First-principles data

At the PBEsol level, Co3Zn2Ge (P-3m1) shows a near-Fermi-level density of states (DOS, window half-width ≈ 0.2 eV) of 0.415 states/eV per atom.

According to LDA, V3FeAl2C2 (P3m1) has a near-Fermi-level density of states (DOS, window half-width ≈ 0.2 eV) of 0.552 states/eV per atom, a degree of spin polarisation around EF of -15.70 % and a highest spin magnetic moment among all atomic sites of 1.417 μ_B.

According to AM05, Cu3 Ga1 (Pm-3m, cubic) has a near-Fermi-level density of states (DOS, window half-width ≈ 0.2 eV) of 0.287 states/eV per atom and an average band velocity magnitude at EF of 10.86 10⁵ m/s.

At the PBEsol level, TiIrCoAl (F-43m) shows a near-Fermi-level density of states (DOS, window half-width ≈ 0.2 eV) of 0.390 states/eV per atom, an average band velocity magnitude at EF of 3.336 10⁵ m/s, a degree of spin polarisation around EF of 69.64 %, an arithmetic mean of the Voigt and Reuss shear moduli of 96.81 GPa, a Young's modulus E in the Hill approximation of 253.2 GPa and an elastic stiffness c11 of 304.1 GPa.

According to HSE06, Mo1 Si2 V2 (P4/mbm, tetragonal) has a near-Fermi-level density of states (DOS, window half-width ≈ 0.2 eV) of 0.488 states/eV per atom.

At the PBEsol level, Fe1 Nb1 O6 Sr2 (C2/m, monoclinic) (+1.2% strain applied along the [010] axis) (remark: not the ground state) shows a near-Fermi-level density of states (DOS, window half-width ≈ 0.2 eV) of 0.163 states/eV per atom, a degree of spin polarisation around EF of 10.83 %, a highest spin magnetic moment among all atomic sites of 3.831 μ_B, an E(ε) − E(0) of 1.065 meV atom⁻¹ and a uniaxial stress (+ tensile, − compressive) of 2.396 GPa.

At the r²SCAN level, Al4 Rh1 Sc1 Sn1 (P4/mmm, tetragonal) ((100) biaxial strain, ε = -0.5%) shows a near-Fermi-level density of states (DOS, window half-width ≈ 0.2 eV) of 0.294 states/eV per atom, an E(ε) − E(0) of 0.650 meV atom⁻¹ and a mean biaxial stress (tension positive) of -1.212 GPa.

At the MS-B86bl level, Al4 Cu1 Ru1 (C2/m, monoclinic) (+1.5% strain applied along the [100] axis) shows a near-Fermi-level density of states (DOS, window half-width ≈ 0.2 eV) of 0.227 states/eV per atom.

According to PBEsol, alpha-WB ((110) biaxial strain, ε = +1%) has a near-Fermi-level density of states (DOS, window half-width ≈ 0.2 eV) of 0.305 states/eV per atom, an E(ε) − E(0) of 4.671 meV atom⁻¹ and a mean biaxial stress (tension positive) of 7.298 GPa.

According to PBEsol, As3 Au1 Ca2 Cu4 (P-4m2, tetragonal) ((001) biaxial strain, ε = +2.4%) has a near-Fermi-level density of states (DOS, window half-width ≈ 0.2 eV) of 0.341 states/eV per atom and a mean biaxial stress (tension positive) of 2.275 GPa.

At the r²SCAN level, Ba1 Hg1 Sn1 (P6₃/mmc, hexagonal) (remark: doubtful) shows a near-Fermi-level density of states (DOS, window half-width ≈ 0.2 eV) of 0.084 states/eV per atom.

According to MS-B86bl, Hg1 S1 Sn1 (Cmcm, orthorhombic) (under 0.5 GPa pressure) has a near-Fermi-level density of states (DOS, window half-width ≈ 0.2 eV) of 0.081 states/eV per atom.

According to PBEsol, Ga1 Ni4 Sb1 Zr2 (P-3m1, trigonal) has a near-Fermi-level density of states (DOS, window half-width ≈ 0.2 eV) of 0.549 states/eV per atom, an arithmetic mean of the Voigt and Reuss shear moduli of 72.82 GPa, a Young's modulus E in the Hill approximation of 190.6 GPa, an elastic stiffness c11 of 277.7 GPa, an elastic stiffness c12 of 135.9 GPa and an elastic stiffness c13 of 108.0 GPa.

At the PBEsol level, Cu4 Ru3 Ta3 (P3m1, trigonal) shows a near-Fermi-level density of states (DOS, window half-width ≈ 0.2 eV) of 0.910 states/eV per atom.

According to r²SCAN+rVV10, F6 Li2 Na1 W1 (R-3, rhombohedral) (remark: doubtful: the average over energy may be far from the value at the Fermi level itself, and can even change the other way) has a near-Fermi-level density of states (DOS, window half-width ≈ 0.2 eV) of 1.621 states/eV per atom.

According to LDA (VWN), Cr1 Ge1 Ir2 (Fm-3m, cubic) has a near-Fermi-level density of states (DOS, window half-width ≈ 0.2 eV) of 0.859 states/eV per atom, an average band velocity magnitude at EF of 2.241 10⁵ m/s, a degree of spin polarisation around EF of 54.81 % and a highest spin magnetic moment among all atomic sites of 2.764 μ_B.